Calculated properties

Compound & Space group & Functional & r2SCAN+U-derived photon energy of Mn(II) emission [eV] \\
\hline
MgBa2C6O6N6 & R-3 & r²SCAN+U, scaled to measurement & 1.98 \\
ZnBa2Cl6 & P21 & r²SCAN+U, scaled to measurement & 1.92 \\
MgTlCl3 & Pnma & r²SCAN+U, scaled to measurement & 1.94 \\
Ca(H2PO2)2 & C2/c & r²SCAN+U, scaled to measurement & 2.08 \\
MgB2F8 & P-3m1 & r²SCAN+U, scaled to measurement & 2.30 \\
cadmium thiogallate (Ga2CdS4) & - & r²SCAN+U, scaled to measurement & 2.07 \\
ordered Mg0.5Zn0.5Cl2 & I-4 & r²SCAN+U, scaled to measurement & 2.33 \\
BaCa(CO3)2 & P21/m & r²SCAN+U, scaled to measurement & 2.10 \\